Q: What does r²SCAN give for V_O defect in the interface region of a-La2O3 on a-SiO2 (1.2 Å into the amorphous SiO2 from interface 1, total charge 0, reaction: Si-Si + HF → Si-F + H-Si) (remark: one path at one site in one model; may include a change elsewhere in the stack; the products have a lower arrangement; not checked against measurements)?
A: The energy of the final state relative to the neutral site alone and HF in the gas is -1.78 eV.